Computed values

Within PBE+D3(BJ), H4MgZnO4 in C2/m is found to have a ΔH_f of -1.5 eV/atom.

Within PBE, Al2In2PAs2Sb in Cmmm (remark: doubtful: it includes the strain energy of another functional's geometry) is found to have a ΔH_f of 0.0 eV/atom.

Within PBE, Ge3SSeTe in P3m1 (remark: doubtful: it includes the strain energy of another functional's geometry) is found to have a ΔH_f of -0.1 eV/atom.

Cd2P3I in C2/c was studied in PBEsol, where its ΔH_f equals -0.3 eV/atom.